Within GGA-PBE, the (111) surface of diamond-cubic Ge (slab thickness 10.0 Å, H-passivated) is found to have a calculated minimum direct band gap of 0.350 eV. Within PBE+D3, the (11-20) surface of Al2PAs in P3m1 (11.9 Å film) is found to have a calculated minimum direct band gap of 1.716 eV.